First-principles data

formula & symmetry & case & functional & remark & result \\
\hline
β-Si₃N₄ & No. 176 & Pt interstitial, net spin moment: 1 μB for charge +1, 0 μB for charge 0 & DFT-HSE06 & such values missed their lab check & relaxation energy (charge +1, from the geometry of charge 0) 1.08 eV; relaxation energy (charge 0, from the geometry of charge +1) 1.41 eV \\
the gas-phase ion-pair formation e⁻ + HfCp(NH2)2 → HfCp(NH2)⁺ + NH2⁻ + e⁻ & - & - & r²SCAN-D4//ωB97X-D3(BJ) & not checked against measurements & thermochemical threshold energy at 0 K 9.75 eV \\
AlH(CH₃)Cl(ads) on Al₃Ti(110) with Al termination & - & - & optB88-vdW//rev-vdW-DF2 & the same calculation in rev-vdW-DF2 missed its lab check on binding energies; some starts fell apart, so it may be short-lived & harmonic free energy of adsorption at 10 Pa (200 °C) -0.42 eV; harmonic free energy of adsorption at 10 Pa (300 °C) -0.15 eV; harmonic free energy of adsorption at 10 Pa (400 °C) 0.12 eV \\
gas-phase dissociative electron attachment e⁻ + Rh(MeCp)(CO) → Rh(CO)⁻ + MeCp & - & - & PBE0-D3(BJ)//ωB97X-D3(BJ) & not checked against measurements; a ground state's spin is unsure & thermochemical threshold energy at 0 K 1.72 eV \\
cubic SiC (3C, F-43m) with 3.7% of the silicon atoms replaced by nitrogen (1.8×10²¹ cm⁻³) & - & periodic dopant array, charge state q = 0, cell fixed to the undoped r2SCAN lattice, local symmetry 3m & DFT-r2SCAN & not checked against measurements & mean nearest-neighbor distance of N 1.813 Å; shortest nearest-neighbor distance of N 1.613 Å; longest nearest-neighbor distance of N 2.413 Å; displacement of N from the lattice site 0.31 Å; magnetic moment per dopant 1 μB; mean nearest-neighbor distance of the replaced atom in the undoped host 1.887 Å \\
bare CoSi2(111), ending in a Si-Co-Si trilayer & - & N atom (bonded to 2 C and Zr) of intact adsorbed Zr(NEtMe)4, coverage 0.91 per nm² & PBEsol ΔSCF on r²SCAN+rVV10 geometries & its lab check passed, but had no case like this; the hole is probably overscreened in this small cell & core-level N 1s binding energy (from the Fermi level, calibrated to one measured line) 398.16 eV \\
loss of NCO from gas-phase Hf(NCO)₄⁺ to form Hf(NCO)₃⁺ & - & - & ωB97M-V//ωB97X-D3(BJ) & not checked against measurements & dissociation energy at 0 K 1.93 eV \\
amorphous InGaZnO4 & - & O atom (neighbours Ga at 1.89 Å (which has 4 O), Ga at 1.91 Å (4 O), Zn at 2.08 Å (4 O), Zn at 2.14 Å (4 O); 2.8 Å from the defect) at an O vacancy (charge 0; the missing O was bonded to 2 Ga and 1 Zn; nearest metals Ga at 1.3 Å, Zn at 1.9 Å, Ga at 2.5 Å, Ga at 3.1 Å and Zn at 3.4 Å) & HSE06 ΔSCF on r²SCAN geometries & not checked against measurements; a learned potential made the glass & core-level O 1s binding-energy shift (relative to its element's mean in the defect-free film) 1.08 eV \\
amorphous mixed oxide of indium, gallium and zinc in the atomic proportions 5:1:3 & - & In atom (bonded to 5 O; to 6 O without the defect; 2.51 Å from the defect) at an O vacancy holding one H (charge +1; as H on metal; the missing O was bonded to 3 In and 1 Zn; nearest metals In at 2.0 Å, In at 2.4 Å, In at 2.5 Å, Zn at 2.9 Å and In at 3.4 Å) & DFT-r2SCAN & not checked against measurements; a learned potential made the glass; the structure isn't a minimum in HSE06; without the cell's charged background, about 0.2 eV higher per unit of positive charge; with the core hole its sign may differ & initial-state In 1s binding-energy shift (relative to its element's mean in the defect-free film) 0.15 eV; initial-state In 1s binding-energy shift (relative to the same atom without the defect) 0.12 eV \\
hydroxylated α-Al₂O₃(0001) surface (15.3 bridging OH nm⁻²) & - & reaction O-H* + O-SiH3* → (O)2SiH2* + H2 (later ligand exchange; following O-H* + SiH3(NiPr2) → O-SiH3* + HNiPr2; the grafted Si is bonded to one O of the surface), lateral cell area of 1.37 nm² & r²SCAN+rVV10 & - & Bader charge of the reacting O atom at the transition state -1.57 e; Bader charge of the reacting Si atom at the transition state 3.05 e \\
a-SiO₂ with 4.1 surface OH sites per nm² & - & band of the rock of CH3 bonded to Si (mixed with the antisymmetric Si-C stretch of CH3 bonded to Si; motion of the slab's own bonds; the 3rd highest in wavenumber of 3 such; 3 modes per cell) at the reacting site after the step O-H* + SiMe3Cl → O-SiMe3* + HCl, A_cell = 1.5 nm² & r²SCAN+rVV10 & such values missed their lab check in r2SCAN+rVV10; one small patch, and a learned potential made the glass; the product may have lower forms; less sure, as it couples to atoms that were held & harmonic wavenumber (intensity-weighted mean) 675 cm-1; harmonic wavenumber with D in place of H 526 cm-1 \\
LiTaO₃ (lithium tantalum oxide) & No. 161 & structure type LiNbO₃, tensile axis ∥ [21̄1̄0], other σij = 0 & DFT-r2SCAN & - & volume change (at 1% tensile strain) 0.6 %; volume change (at 2.5% tensile strain) 1.6 %; volume change (at 5% tensile strain) 3.4 %; volume change (at 7.5% tensile strain) 5.4 %; volume change (at 8.1% tensile strain) 6.1 %; volume change (at 8.8% tensile strain) 6.8 % \\
a-InGaO (In:Ga = 1:5) & - & O atom (bonded to 3 Ga; 3.98 Å from the defect) at interstitial H (charge -1; as H on metal; nearest metals Ga at 1.7 Å, Ga at 1.8 Å, Ga at 2.3 Å, Ga at 2.8 Å and In at 3.3 Å) & DFT-r2SCAN & such values missed their lab check; a learned potential made the glass; usually not the lowest form at this charge & quadrupole coupling C_Q of ¹⁷O 5.46 MHz; field-gradient asymmetry η 0.59 \\
Si₃H₈* + Cl* → SiH₃SiH₂SiH₂* + HCl* on CoSi(100) (Co/Si termination) & - & - & harmonic transition-state theory on r²SCAN+rVV10//rev-vdW-DF2 & the same calculation in rev-vdW-DF2 missed its lab check on barriers; an adsorbate has partly split; the slab's lower magnetic state isn't used & log10 of the forward rate constant in s⁻¹ (200 °C, per site at unit coverages) -0.5; log10 of the forward rate constant in s⁻¹ (300 °C, per site at unit coverages) 1.9; log10 of the forward rate constant in s⁻¹ (400 °C, per site at unit coverages) 3.6; log10 of the backward rate constant in s⁻¹ (300 °C, per site at unit coverages) 6.5 \\
a-GaZnO (Ga:Zn = 1:2) & - & Zn atom (bonded to 4 O at 1.92 to 2.12 Å), non-defective cell, melt-quench realization 1 & LAK on r²SCAN geometries & such values missed their lab check; a learned potential made the glass & quadrupole coupling C_Q of ⁶⁷Zn -20.2 MHz \\
initially unpassivated platinum (110) surface with chlorine adsorbed to an areal density of 18.4 atoms/nm² & - & A = 0.87 nm² per surface cell & rev-vdW-DF2//r²SCAN+rVV10 & a rebuilt layer, which a real surface needn't reach; its electronic state is in doubt; r2SCAN+rVV10 missed its lab check on level shifts; r2SCAN+rVV10's magnetism here may be an artefact & work function 5.28 eV; change in work function from the unmodified surface -0.29 eV \\